Simulation summary

crystal & space group & case & functional & remark & result \\
\hline
hydroxylated α-cristobalite SiO2(101) (single silanols, 4.9 OH/nm²) & - & band of the Si-O stretch of OH bonded to Hf and Si (mixed with the torsion of OH bonded to Si; 2 modes per cell) at the reacting site before the step Hf-O-H* + Hf(NMe2)4 → Hf-O-Hf(NMe2)3* + HNMe2 (earlier: HfCl4 binds at O-H and loses Cl as HCl, then H2O replaces the grafted group's Cl with OH, releasing HCl (three times)), in-plane cell area of 1.6 nm² & DFT (PBEsol) & such values missed their lab check in r2SCAN+rVV10 & intensity-weighted band center in the harmonic approximation 846 cm-1 \\
4H-silicon carbide & - & complex of a C self-interstitial and a Mg-on-Si substitution, 4H polytype, charge -1, Cs symmetry, local vibrational mode: the only one, mainly a stretch of C-C & RPBE at r2SCAN's lattice & - & harmonic vibrational wavenumber 1771 cm-1 \\
amorphous InGaZnO4 with 6.9 OH per nm² & - & band of the C-C stretch of CH3 bonded to C (mixed with the skeletal bend at SiH2 bonded to N and O; bend of OH bonded to Ga and In; the 3rd highest in wavenumber of 3 such; one mode per cell) at the reacting site before the step O-H* + O-SiH2(NHtBu)* → (O)2SiH2* + tBuNH2 (earlier: SiH2(NHtBu)2 binds at O-H and loses NHtBu as tBuNH2), 1.2 nm² cell & rev-vdW-DF2 & such values missed their lab check in r2SCAN+rVV10; one small patch, and a learned potential made the glass & ω_harm 724 cm-1 \\
Mo(110) with no preadsorbed species & - & band of the C-C stretch of CH3 bonded to C (mixed with the rock of CH3 bonded to C; O-C stretch of CH bonded to two C and O; the lower in wavenumber of 2 such; one mode per cell) at the reacting site after the step AlMe2(OiPr) → AlMe(OiPr)* + Me*, in-plane cell area of 1.1 nm² & DFT (PBEsol) & such values missed their lab check in r2SCAN+rVV10; the product may have lower forms & ω_harm 900 cm-1 \\
hydroxylated α-Al2O3(0001) (15.3 bridging OH/nm²) & - & band of the Hf-O stretch of O bonded to two Al and Hf (mixed with the Al-O stretch of O bonded to two Al and Hf; one mode per cell) at the reacting site after the step O-H* + HfCl4 → O-HfCl3* + HCl, in-plane cell area of 1.4 nm² & r2SCAN+rVV10 & such values missed their lab check in r2SCAN+rVV10; the product may have lower forms & ω_harm 763 cm-1; harmonic wavenumber with deuterium substituted for hydrogen 759 cm-1 \\
bare Ru(0001) & - & band of the symmetric N-C stretch of CH3 bonded to N (one mode per cell) at the reacting site before the step NMe2* + H* → HNMe2 (earlier: HNMe2 dissociates at a bond to H), 1.0 nm² cell & r2SCAN+rVV10 & such values missed their lab check in r2SCAN+rVV10 & ω_harm 926 cm-1; harmonic wavenumber with deuterium substituted for hydrogen 806 cm-1 \\
adsorbate-free GaN(10-10) & - & band of the antisymmetric C-H stretch of CH3 bonded to N (the 2nd highest in wavenumber of 3 such; 12 modes per cell) at the reacting site after the step Hf(NMe2)4 → Hf(NMe2)3* + NMe2*, in-plane cell area of 1.0 nm² & r2SCAN+rVV10 & the product may have lower forms & intensity-weighted band center in the harmonic approximation 3006 cm-1; Morse-corrected vibrational frequency 2872 cm-1; harmonic wavenumber with deuterium substituted for hydrogen 2225 cm-1 \\
NH2/NH-terminated β-Si3N4(0001) (6.0 NH2 nm⁻², 6.0 NH nm⁻²) & - & band of the skeletal bend at CH bonded to two C and Ru (mixed with the skeletal bend at Ru bonded to six C and N; skeletal bend at C bonded to O and Ru; the lower in wavenumber of 2 such; 2 modes per cell) at the reacting site after the step Ru(chd)(CO)3 → Ru(chd)(CO)2* + CO (chd = 1,3-cyclohexadiene), in-plane cell area of 1.5 nm² & rev-vdW-DF2 & such values missed their lab check in r2SCAN+rVV10; the product may have lower forms & intensity-weighted band center in the harmonic approximation 527 cm-1 \\
amorphous HfO2 with 6.7 OH per nm² & - & band of the bend of OH bonded to two Hf (mixed with the antisymmetric Hf-O stretch of OH bonded to two Hf; the 5th highest in wavenumber of 5 such; one mode per cell) at the reacting site before the step O-HfCl3* + H2O → O-HfCl2(OH)* + HCl (earlier: HfCl4 binds at O-H and loses Cl as HCl), 1.2 nm² cell & rev-vdW-DF2 & such values missed their lab check in r2SCAN+rVV10; one small patch, and a learned potential made the glass & ω_harm 587 cm-1 \\
otherwise H-covered Si(001)-2×1 & - & band of the rock of SiH3 bonded to Si (2 modes per cell) at the reacting site after the step Si2H6(g) → SiH3* + SiH3* (at the two atoms of one dimer (bare Si and bare C)), 2.4 nm² cell & rev-vdW-DF2 & the product may have lower forms & intensity-weighted band center in the harmonic approximation 495 cm-1 \\
hydroxylated (0001) surface of wurtzite ZnO with 5.6 bridging OH groups per nm² & - & loss peak (mostly the O-H stretch of OH bonded to three Zn) in the infrared difference spectrum (after less before, reacting groups only, field normal to the surface, 20 cm-1 line width) of the step O-H* + HfCl4 → O-HfCl3* + HCl, in-plane cell area of 1.1 nm² & r2SCAN+rVV10 & such values missed their lab check in r2SCAN+rVV10; the slab has an unscreened polarization field; the product may have lower forms & ω_harm 3795 cm-1 \\
cubic Y2O3 & Ia-3 & Al on Y's site next to Si on Y's site, charge +1, C1 symmetry, local vibrational mode: the 2nd highest of 5, mainly a stretch of O-Si & r2SCAN meta-GGA & its lab check passed, but had no case like this & harmonic vibrational wavenumber 785 cm-1; harmonic LVM frequency ω with ³⁰Si instead of ²⁸Si as the defect Si atom 777 cm-1; harmonic LVM frequency with one ¹⁶O located 1.69 Å from the defect Si replaced by ¹⁸O 760 cm-1 \\
zircon (ZrSiO4) & - & complex of a vacancy on the Zr sublattice and a P-on-Si substitution, charge -1, C1 symmetry, local vibrational mode: the highest of 3 found about its light atoms, mainly a stretch of O-P & PBEsol at r2SCAN's lattice & its lab check passed, but had no case like this & harmonic vibrational wavenumber 1157 cm-1 \\
rock-salt magnesium oxide & - & complex of H at an interstitial site and a Ga-on-Mg substitution, charge 0, C3v symmetry, local vibrational mode: the 2nd highest of 2, a bend or wag of H across its bond to Ga, 2-fold degenerate & PBEsol at r2SCAN's lattice & - & harmonic vibrational wavenumber 1087 cm-1 \\
Ir(111) with no preadsorbed species & - & band of the symmetric N-H stretch of NH2 bonded to two Ir (2 modes per cell) at the reacting site after the step N2H4 → NH2* + NH2* (N2H4 dissociates at its N-N bond), in-plane cell area of 1.0 nm² & DFT (PBEsol) & such values missed their lab check in r2SCAN+rVV10; the product may have lower forms & intensity-weighted band center in the harmonic approximation 3313 cm-1 \\
ZnTe & F-43m & Al on Zn's site next to a vacancy of Te, charge +1, Cs symmetry, local vibrational mode: the 3rd highest of 4 & PBEsol at r2SCAN's lattice & the structure may be metastable in r2SCAN & harmonic frequency calculated in the 64-atom host supercell with one k-point 226 cm-1 \\